{"formula": "amorphous In-Ga-Zn oxide (In:Ga:Zn = 2:1:2)", "case": "O atom (bonded to 4 In and 1 Zn; 3.65 Å from the defect) at an O vacancy (charge +2; the missing O was bonded to 2 Ga and 1 Zn; nearest metals Zn at 2.1 Å, Ga at 2.3 Å, Ga at 2.8 Å, Zn at 3.1 Å and In at 3.1 Å)", "xc": "LAK on r²SCAN geometries", "remark": "such values missed their lab check; a learned potential made the glass", "quadrupole coupling C_Q of ¹⁷O [MHz]": -2.03}
{"formula": "HfCp(NMe2)3 adsorbed on dried amorphous SiO2, with strained, exposed Si and 1.4 free OH per nm²", "case": "non-dissociative adsorption, θ = 0.69 nm⁻²", "xc": "r²SCAN+rVV10", "remark": "partly dissociated, with a bond stretched by over 18%; one small patch, and a learned potential made the glass; the surface is metastable, as it has a lower form", "net Bader charge on the adsorbate [e]": 0.00, "vacuum level shift on adsorption [eV]": -1.41}